Calculated properties

Compound	System	Theory	Remark	ΔBE(Si 2p) vs. the interior mean of defect-free Si [eV]
SiO2/Si(001) stack (structure 2)	Si atom (bonded to 1 H at 1.49 Å, 1 O at 1.64 Å and 2 Si at 2.32 to 2.47 Å; bonded to the added H; 1.5 Å into the Si from the interface) at interstitial H (charge 0; spin moment 1 μB; 1.9 Å into the Si from the interface) in a stack	r²SCAN ΔSCF on HSE06 geometries	atoms' shifts narrowly missed their lab check; one small model of the interface; the mean of any spin-split line; the frozen core made Si's shifts 12% too large in test molecules	1.11